DFT results

monoclinic H4MnO2F2 (space group C2/m, #12), on the lattice of H4CuO2F2 by PBEsol+DMFT -> largest persistent d-electron local moment in the paramagnet 4.879 μB, max. instantaneous d moment 4.891 μB